## triclinic RbAuIBr2 in P-1
MS2 results
remark: doubtful: it includes the strain energy of another functional's geometry
excess enthalpy over a mechanical mixture of C2/m RbAuI3 and C2/m RbAuBr3: -2.977 meV/atom

## monoclinic Al5B2P7 in Cm, V(Al)^{0} (site 1 of 3), 28-atom cell, chemical potentials of the pure elements
PET-OMat-S (machine-learned potential) results
defect formation energy: 3.41 eV

## orthorhombic TiPtSi2 in Pmc2_1, (010) face, thickness t = 14.0 Å
DFT (PBE) results
workfunction: 4.76 eV

## HfTiSi2 in P21/m, (010) surface, 5.6 Å film
DFT (PBE) results
γ_surf: 1.82 J/m2

## monoclinic ordered Ge0.6Si0.4 in Cm, V(Si)^{0} (site 2 of 4), supercell size: 30 atoms, chemical potential limit: Si-rich
DFT (PBEsol) results
remark: doubtful
defect formation energy: 2.38 eV

## monoclinic ordered W0.5Mo0.5SSe in Pm, ultrathin sheet, 2-layer stack
r²SCAN+rVV10 results
remark: doubtful
electron affinity χ: 5.09 eV

## tetragonal Mg3Zn3S2Se4 in P-4m2, Fe(Zn) (next to 2 S and 2 Se), 8.33% Fe substitution
DFT-LDA results
net μ_spin per cell: 4 μ_B
maximum atom-resolved spin moment: 3.093 μ_B

## trigonal ordered Ga0.5Al0.5Sb0.25P0.75 in P3m1
DFT (PBEsol) results
heat of formation: -0.31 eV per atom

## monoclinic ordered Si0.5Ge0.5 in C2/c, (001) face, film thickness: 11.1 Å, termination: H
DFT (PBEsol) results
ionization energy: 4.80 eV

## shandite-type Co3Sn2S2, V(S)^{0}, 28-atom cell, chemical potentials of the pure elements
vdW-DF-cx results
remark: doubtful: it includes the strain energy of another functional's geometry
defect formation energy: 3.15 eV

## orthorhombic MnZnPd2 in Pmmm, (110) face, thickness t = 6.7 Å
DFT (PBE) results
γ_surf: 1.23 J/m2

## SnGeS2 in Pmc21
DFT-LDA results
average volume per atom: 21.1 Å3/atom